{"compound": "tetragonal CaCdO₂", "space_group": "P4/mmm", "system": "cell parameters taken from CaCuO₂", "method": "DFT (PBE)", "near-Fermi-level density of states (DOS, window half-width ≈ 0.2 eV) [states/eV per atom]": 0.131}
{"compound": "rhombohedral Pd₃Au₃Ge₂", "space_group": "R3̄m", "system": "at 4 GPa", "method": "DFT (PBEsol)", "near-Fermi-level density of states (DOS, window half-width ≈ 0.2 eV) [states/eV per atom]": 0.400}